First-principles data

## Ni₃S₂ in P2₁3
r2SCAN results
density: 5.83 g/cm³
energy above competing phases: 129 meV/atom
cohesive energy: 4.28 eV/atom
states at Fermi level: 0.74 per eV per atom
lab value: Ni3S2 (R32): cohesive energy = 4.3 eV per atom; Ni3S2 (heazlewoodite, R32): density = 5.82 g/cm³